Simulation summary

1. tetragonal YSi2 (001) on Pd (100): r2SCAN+rVV10 work of separation 5.41 J/m², shortest distance across 2.33 Å, contact potential -0.710 eV
2. I4/mmm Hf3Te2(001) on P-3m1 PtSe2(0001): r2SCAN+rVV10 work of separation 0.353 J/m², shortest distance across 3.45 Å, contact potential -0.892 eV
3. Mg (0001) on FeNi (101): r2SCAN+rVV10 work of separation 2.68 J/m², shortest distance across 2.49 Å, contact potential -1.12 eV
4. LiCoO2 (10-14) on GaAs (100): r2SCAN+rVV10 work of separation 1.09 J/m², shortest distance across 1.93 Å, interface dipole -0.646 eV
5. Fm-3m Al(110) on Fm-3m CoSi2(110), fit 4: r2SCAN+rVV10 work of separation 2.34 J/m², shortest distance across 2.30 Å, contact potential -0.918 eV
6. YGa2 (0001) on TiN (100): r2SCAN+rVV10 work of separation 1.81 J/m², shortest distance across 2.39 Å, contact potential 0.964 eV
7. Li (100) on W2C (111): r2SCAN+rVV10 work of separation 2.66 J/m², shortest distance across 2.01 Å, contact potential -1.41 eV
8. K (110) coating on TaN-terminated ε-TaN-structured TaN (0001): r2SCAN+rVV10 work of separation 1.53 J/m², work of adhesion (at most twice the metal's surface energy) 0.265 J/m², contact angle 0 degrees, spacing 2.17 Å
9. SrZnO2 (001) on KDyS2 (0001): r2SCAN+rVV10 work of separation 0.332 J/m², shortest distance across 2.72 Å, interface dipole 0.641 eV
10. W2C (010) on Y3GaO6 (110): r2SCAN+rVV10 (remark: this method failed a lab check: work of separation) work of separation 2.32 J/m²
11. PbS (100) on VFeSb (100): r2SCAN+rVV10 work of separation 2.05 J/m², shortest distance across 2.32 Å, interface dipole -0.220 eV
12. SrTiO3 (110) on Sr2Nb2O7 (010): r2SCAN+rVV10 work of separation 1.10 J/m², shortest distance across 2.39 Å, interface dipole 0.100 eV
13. Ni3Sn4 (001) on CrN (100): r2SCAN+rVV10 (remark: this method failed a lab check: work of separation) work of separation 1.90 J/m²
14. NaRhO2 (0001) on IrF3 (01-12): r2SCAN+rVV10 work of separation 1.45 J/m², shortest distance across 2.14 Å, interface dipole -5.58 eV
15. Mg (0001) on Ti5Al2C3 (0001): r2SCAN+rVV10 work of separation 2.99 J/m², shortest distance across 3.08 Å, contact potential -0.964 eV
16. Nd2O2S (01-11) on Ge (100), fit 2: r2SCAN+rVV10 work of separation 0.882 J/m², shortest distance across 2.07 Å, interface dipole -1.91 eV
17. BaSnO3 (100) on LaOBr (001): r2SCAN+rVV10 work of separation 0.456 J/m², shortest distance across 2.89 Å, interface dipole 1.15 eV
18. Cu (111) on GeSe (100): r2SCAN+rVV10 (remark: this method failed a lab check: work of separation) work of separation 1.24 J/m²
19. P6/mmm TaB2(0001) on R-3m Sr2NI(0001): r2SCAN+rVV10 (remark: this method failed a lab check: work of separation) work of separation 0.468 J/m²
20. Ti (10-10) on monoclinic ZrO2 (110): r2SCAN+rVV10 (remark: this method failed a lab check: work of separation) work of separation 2.77 J/m²
21. Fd-3m TiW(110) [bcc (110)] on I4mm BaSrTi2O6(100) [perovskite (110)]: r2SCAN+rVV10 (remark: this method failed a lab check: work of separation) work of separation 2.37 J/m²
22. P-3m1 CaMg2N2(0001) on P63/mmc MoTe2(0001): r2SCAN+rVV10 work of separation 0.572 J/m², shortest distance across 3.04 Å, interface dipole -0.749 eV
23. Zr2InN (0001) on WC (11-20): r2SCAN+rVV10 work of separation 4.95 J/m², shortest distance across 2.19 Å, contact potential -0.210 eV
24. InAs (110) on CuAlS2 (110): r2SCAN+rVV10 work of separation 0.548 J/m², shortest distance across 2.53 Å, interface dipole -0.700 eV